Calculated properties

crystal  system  functional  remark  0 K thermochemical threshold energy [eV]
gas-phase ion-pair formation e⁻ + Si(nBu)F2 → SiF2⁻ + nBu⁺ (rearranged) + e⁻  -  CCSD(T)//ωB97X-D3(BJ)  not checked against measurements  8.51
gas-phase DEA channel Pb(OH)4 + e⁻ → Pb(OH)3⁻ + OH  -  r2SCAN-D4//ωB97X-D3(BJ)  not checked against measurements  -1.19
dissociative electron attachment to gas-phase BaCl yielding Cl⁻ and Ba  -  CCSD(T)//ωB97X-D3(BJ)  not checked against measurements  1.01
gas-phase dissociative ionization e⁻ + ZnCl(OtBu) → ZnCl + OtBu⁺ (rearranged) + 2 e⁻  -  r2SCAN-D4//ωB97X-D3(BJ)  not checked against measurements  9.41
gas-phase dissociative electron attachment e⁻ + Mo(allyl)(CO) → Mo(CO) + allyl⁻  -  r2SCAN-D4//ωB97X-D3(BJ)  not checked against measurements; a ground state's spin is unsure  2.45
gas-phase dissociative electron attachment e⁻ + PH2(NEt2) → PH2⁻ + NEt2  -  PBE0-D3(BJ)//ωB97X-D3(BJ)  not checked against measurements  1.47
gas-phase ion-pair formation e⁻ + AcOtBu → CH3C(O)OC(CH3)2⁺ + CH3⁻ + e⁻  parent molecule: tert-butyl acetate  B2GP-PLYP-D3(BJ)//ωB97X-D3(BJ)  not checked against measurements  9.94
the gas-phase dissociative electron attachment e⁻ + RuO3F → RuO3 + F⁻  -  CCSD(T)//ωB97X-D3(BJ)  not checked against measurements; some of this molecule's thresholds have a large triples correction  -0.57